Simulation summary

| crystal | space group | theory | formation energy [eV per atom] |
|---|---|---|---|
| RuCu<sub>3</sub> | P-6m2, #187 | MACE-MPA-0 (machine-learned potential) | 0.2 |